KGeTe3(001) slab (space group P-1), 13.0 Å slab by r²SCAN+rVV10 -> VBM depth below vacuum 3.85 eV
Pb3O4 (space group Pbam), Zn substituting for Pb (site 2 of 2), 1 in 12 by r2SCAN meta-GGA -> lattice parameter a 7.036 Å, cell parameter along the b axis 9.885 Å, unit cell dimension c 3.443 Å, average distance from the dopant site to its 6 nearest neighbors 2.392 Å, relative change in volume per atom 0.345 %